Simulation summary

| Crystal | Symmetry | Case | expt. | Functional | Remark | Result |
|---|---|---|---|---|---|---|
| trigonal SnO2 | #152 | - | SnO2 (P42/mnm): band gap = 3.5 eV (n-type electrode) | HSE06 | - | calculated widest gap near the Fermi level 3.446 eV; calculated gap between filled and empty levels 3.446 eV |
| alpha-quartz GeO2(0001) slab | #152 | 9.6 Å slab | bulk GeO2 (hexagonal, quartz type, P3121): band gap = 6.6 eV | r2SCAN+rVV10 | - | calculated smallest direct gap 3.951 eV |
| Li2RuSb2 | Cmcm | - | - | PBEsol | - | volume 20.9 Å³ per atom |
| monoclinic InAl2N3 | #8 | neutral In vacancy defect (site 1 of 2), supercell size: 36 atoms | - | PBE | - | mean outward shift of the defect site's first shell of neighbours 0.071 Å; largest shift of a host atom 0.110 Å |
| Ga5P3As2 | Cm | neutral As vacancy (site 1 of 2), 30-atom cell, from the pure elements | - | MACE-MPA-0 (machine-learned potential) | - | formation energy 2.48 eV |
| orthorhombic SnS | #62 | - | formation enthalpy = -100 kJ/mol (298 K) | WC | doubtful: it includes the strain energy of another functional's geometry | formation energy -0.50 eV per atom |
| monoclinic NaLiSn4As4 | #10 | - | - | PET-MAD-S 1.6 (machine-learned potential) | - | formation energy -0.28 eV per atom |
| rhombohedral BiSbSe2Te | #160 | two-dimensional crystal, 1 ML | - | LDA | - | ionization energy 5.81 eV |
| SnSiO4 | Cmmm | (010) surface, 9.8 Å film | - | r2SCAN+rVV10 | doubtful: it includes the strain energy of another functional's geometry | surface energy 1.77 J/m² |
| triclinic Cd3Br4Cl2 | #2 | - | - | r2SCAN+D3(BJ) | - | calculated smallest direct gap 3.724 eV |
| WC-type NbN | - | Sn-for-Nb substitution, doped with 12.5% tin and biaxially strained by +0.75% in the (0001) plane | - | PBEsol | - | lattice constant a 2.956 Å; lattice constant c 2.898 Å; mean distance from the doped site to its 6 nearest neighbours 2.363 Å; change in volume per atom 1.760 % |
| Fe3Ge | Pm-3m | (111) surface, 4.1 Å film | - | PBEsol | - | magnetic moment 1.70 μB per atom |
| monoclinic Pb3Sn2S5(010) slab | #12 | 11.7 Å slab | - | SCAN | - | ionization energy 4.51 eV |
| hexagonal BN | #187 | two-dimensional crystal, 2L | - | AM05 | doubtful: it includes the strain energy of another functional's geometry | cleavage energy 0.07 J/m² |
| trigonal HfSnS2Te2 | #156 | Bi-for-Sn substitution, biaxial ε∥ = -0.5% on (0001), doping level 1/4 | - | PBE+D3(BJ) | - | substitution energy 0.39 eV |
| Sn | P63/mmc | (0001) surface, 7.7 Å film, hydrogen-capped | bulk Sn (α): band gap = 0.0 eV (300 K, direct) | PBE | doubtful: the gap is so narrow that the bands may be crossed or inverted | calculated band gap 0.14 eV |